Simulation summary

According to r2SCAN meta-GGA, the strontium silver fluoride Sr2Ag2F7 [#12] has an average atomic basin volume of silver from Bader analysis of 20.4 Å^3, an average atomic basin volume of strontium from Bader analysis of 18.4 Å^3 and an average atomic basin volume of fluorine from Bader analysis of 17.6 Å^3.
At the r2SCAN+rVV10 level, the calcium gold scandium telluride CaAuScTe3 [#63] shows an average atomic basin volume of calcium from Bader analysis of 15.0 Å^3, an average atomic basin volume of gold from Bader analysis of 24.7 Å^3, an average atomic basin volume of scandium from Bader analysis of 12.1 Å^3 and an average atomic basin volume of tellurium from Bader analysis of 37.2 Å^3.
At the r2SCAN meta-GGA level, Mg7Au2Sn [I4/mmm] shows an average atomic basin volume of magnesium from Bader analysis of 7.9 Å^3, an average atomic basin volume of gold from Bader analysis of 53.5 Å^3 and an average atomic basin volume of tin from Bader analysis of 54.7 Å^3.
At the r2SCAN meta-GGA level, intermetallic Mg2Ni3Ga4 [#69] shows an average atomic basin volume of magnesium from Bader analysis of 6.0 Å^3, an average atomic basin volume of nickel from Bader analysis of 15.1 Å^3 and an average atomic basin volume of gallium from Bader analysis of 18.6 Å^3.